DFT results

Ni2 Pd3 Pt1 Si3 [Amm2] ((001)-plane biaxial strain: +1.5%) was studied in r2SCAN meta-GGA, where its calculated E_g equals 0.0 eV.

C1 Sc6 [P-31m] was studied in PET-OMAD-S (machine-learned potential) (remark: without LO-TO splitting), where its highest optical phonon frequency at Γ equals 489 cm⁻¹.

Within vdW-DF3-opt2, alpha-gallium oxide [R-3c] is found to have a directionally averaged hole effective mass (harmonic mean) of 1.399 m0.

Within DFT (PBEsol), ordered W0.5Mo0.5O3 [R3m] is found to have an enthalpy of formation of -2.1 eV atom⁻¹.